First-principles data

Q: What does r2SCAN give for Sc substituting for Ti in Ti2NbAl9 (I4/mmm) (1 in 8)?
A: The unit cell dimension a is 3.835 Å, the c is 25.84 Å, the average distance from the dopant site to its 12 nearest neighbors is 2.860 Å and the lattice volume change on a per-atom basis is 0.916 %.